Compound; Space group; Functional; ρ × λ (worst axis) [×10⁻¹⁶ Ω m²]
Ca2CuAg; P4/mmm, no. 123; r²SCAN; 10.0
YMg4Pd15; P4/mmm, no. 123; r²SCAN; 15.3
HfFeSi; P-62m, no. 189; r²SCAN; 63.9
Mg14AlSn; Amm2, no. 38; r²SCAN; 13.7